| Crystal | Case | Method | Remark | Result |
|---|---|---|---|---|
| TiN(111), with a full layer of NH in the places of the next N | band of the antisymmetric Ti-N stretch of NH bonded to three Ti (mixed with the skeletal bend at NH bonded to three Ti; 6 modes per cell), cell area 0.9 nm² | rev-vdW-DF2 | an idealized termination | avg. bond length (stretching bonds) 2.037 Å |
| reaction Ru(Me-amd)(CO)* → Ru(CO)* + Me-amd* on Ru(10-11) | Me-amd: N,N'-dimethylacetamidinate | RPBE//rev-vdW-DF2 | this method puts whole depositions too far uphill; close to its periodic image, so may depend on the cell's size | ΔE_rxn (species adsorbed separately) -0.49 eV |
| amorphous InGaZnO4 | In atom (neighbours O at 2.08, 2.19, 2.21, 2.22 and 2.42 Å; nearest metal Zn at 2.95 Å; 2.14 Å from the defect) with the most spin in its sphere at an O vacancy (charge +1; the missing O was bonded to 1 In and 3 Zn; nearest metals Zn at 1.9 Å, Zn at 2.1 Å, In at 2.1 Å, Zn at 2.5 Å and Ga at 3.3 Å) | DFT-r2SCAN | a learned potential made the glass; it may ionize in a larger cell; this form is never the stable one in HSE06 | Ns↑ − Ns↓ in the atom's PAW sphere 0.074 electrons; np↑ − np↓ within the atomic PAW sphere 0.039 electrons; on-site d spin population (PAW sphere) 0.006 electrons |
| P42/nmc tetragonal HfO2 containing 3.12% lanthanum and 3.12% niobium on the metal sites | fully relaxed, single Hf30LaNbO64 SQS | r2SCAN+rVV10 | the tetragonal cell is distorted, and is tetragonal only on average | average AIM (Bader) charge of La 2.15 e; average AIM (Bader) charge of Hf 2.73 e; average AIM (Bader) charge of Nb 2.84 e; average AIM (Bader) charge of O -1.36 e |
| gaseous IrO3 | 10 Pa in 100 Pa N2 | unimolecular rate theory on ωB97M(2)//PBE0-D3(BJ) | the same calculation in ωB97M-V missed its lab check on main-group rates | upper bound on the total one-step unimolecular decomposition rate constant, as log10(k/s⁻¹), at 100 °C -43.2; upper bound on the total one-step unimolecular decomposition rate constant, as log10(k/s⁻¹), at 200 °C -31.5; upper bound on the total one-step unimolecular decomposition rate constant, as log10(k/s⁻¹), at 300 °C -23.9; upper bound on the total one-step unimolecular decomposition rate constant, as log10(k/s⁻¹), at 400 °C -18.6 |
| alpha-aluminum oxide | tin dopant on an aluminum site (Sn_Al), charge 0, spin 1/2, about C3 symmetry, nucleus: Al with 6 O at 1.85 to 1.97 Å, 3.67 Å from the atom with the most spin, mean of 3 alike | DFT-HSE06 | this charge is never the stable one; the isotropic part lacks core polarization | ²⁷Al isotropic hyperfine coupling constant 3.09 MHz; ²⁷Al dipolar hyperfine coupling b (A∥ = a_iso + 2b) 0.29 MHz |
| Mo_1 on Pd(100) | - | transition-state theory on PBEsol | the same calculation in r2SCAN+rVV10 missed its lab check on barriers; the adatom is metastable, as it's lower once it enters or rearranges the surface; functionals disagree on its spin; the prefactor is assumed, and may be tenfold off | Γex per path for adatom exchange with a surface atom at 25 °C 1.1e+10 s⁻¹; Γex per path for adatom exchange with a surface atom at 100 °C 3.9e+10 s⁻¹; Γex per path for adatom exchange with a surface atom at 250 °C 1.6e+11 s⁻¹ |
| rock salt Zn0.67Mg0.33O with Sn on 2.08% of the cation sites and compensating vacancies on 2.08% of the cation sites | stress-free, one quasi-random Zn30Mg16SnO48 cell | DFT-r2SCAN | the same calculation in r2SCAN+rVV10 missed its lab check | total energy difference with respect to the wurtzite phase 24.0 meV per formula unit |